First-principles data

r2SCAN+D4 run on rhombohedral Al4C3 finished: K0 = 174 GPa; vs measured: bulk modulus = 233 GPa
r2SCAN+rVV10 run on PdBa4 (#10) finished: K0 = 11 GPa